DFT results

[HSE06 on r2SCAN geometries] amorphous ternary oxide containing indium and zinc in a mole ratio of 2 to 1, In atom (bonded to 5 O; 3.94 Å from the defect) at interstitial H (charge +1; as a hydroxyl; nearest metals In at 2.6 Å, In at 2.6 Å, In at 2.9 Å, In at 3.4 Å and In at 3.5 Å) (remark: such values missed their lab check, which had only other elements; a learned potential made the glass): ¹¹⁵In NQCC (C_Q) = -165 MHz
[RPBE//r2SCAN+rVV10] hydroxylated monoclinic ZrO2(001), with 7.5 bridging OH per nm², after replacing 7.5 OH per nm² by Br, reaction OH(surface) + 1/2 Br2(g) → Br(surface) + 1/2 O2(g) + 1/2 H2(g), 1.07 nm² cell (remark: not checked against measurements): mean reaction energy between zero coverage and this coverage = 2.25 eV
[HISS] O-deficient site (V_O) with 2 F added, close to the monoclinic HfO2(001)/a-SiO2 interface, m-HfO2 side of interface 1, defect-interface separation 0.7 Å (remark: one site in one model; shallow levels aren't counted; includes a wider rearrangement of the stack): stable charge state with the Fermi level at the VBM of monoclinic HfO2 = 2 e, lowest-energy charge state with EF at the CBM of monoclinic HfO2 = 0.00 e
[HSE06-D3(BJ)//r2SCAN+rVV10] α-cristobalite SiO2(101) with 4.9 single Si-OH groups per nm², reaction O-H* + V(NMe2)4 → O-V(NMe2)3* + HNMe2 (first ligand exchange), cell cross-section 1.63 nm² parallel to the surface (remark: not checked against measurements): ΔE_ads before reaction (negative if bound) = -0.99 eV, energy of the separated products relative to the separated reactants = -1.15 eV, reaction energy from separated reactants to separated products, best site found = -1.40 eV, E_rxn with the gaseous product still adsorbed, relative to the separated reactants = -1.21 eV, desorption energy of the volatile product = 0.06 eV
[r²SCAN] Zr on Si's site near the interface of orthorhombic Hf0.5Zr0.5O2(100) on amorphous SiO2, 1.5 Å into the amorphous SiO2 from interface 1, at a site bonded to 4 O (remark: one site in one model; one charge is only metastable; the same calculation in HSE06 missed its lab check): CTL (0/-1) relative to the o-Hf0.5Zr0.5O2 VBM = 4.56 eV
[PBEsol on HSE06 geometries] zinc-blende CSi, Al(Si)-B(Si), 3C, q = -1, S = 1/2, approx. Cs point group: net unpaired spin on all aluminum atoms combined = 0.05 electrons, net unpaired spin on all boron atoms combined = 0.02 electrons, net unpaired spin on all carbon atoms combined = 0.86 electrons, net unpaired spin on all silicon atoms combined = 0.07 electrons
[harmonic transition-state theory on RPBE//rev-vdW-DF2] the reaction CH2CH* → CH2C* + H* on Al/Cu-terminated θ-CuAl2(101) (remark: the surface itself rearranges): log10 of the forward rate coefficient in s⁻¹ at 200 °C = -2.5, log10 of the forward rate coefficient in s⁻¹ at 300 °C = 0.2, log10 of the forward rate coefficient in s⁻¹ at 400 °C = 2.2, lg(k_rev/s⁻¹) at 300 °C, site-normalised, unit coverages = 4.4
[harmonic transition-state theory on r2SCAN+rVV10//rev-vdW-DF2] the reaction Al(CH3)3* → Al(CH3)2* + CH3* on Al/Cu-terminated η2-CuAl(001) (axes b < c < a) (remark: the same calculation in rev-vdW-DF2 missed its lab check on barriers): log10 of the forward rate coefficient in s⁻¹ at 200 °C = 11.6, log10 of the forward rate coefficient in s⁻¹ at 300 °C = 11.9, log10 of the forward rate coefficient in s⁻¹ at 400 °C = 12.0, lg(k_rev/s⁻¹) at 300 °C, site-normalised, unit coverages = 10.0, base-10 logarithm of the reactive sticking coefficient at 300 °C = 0.0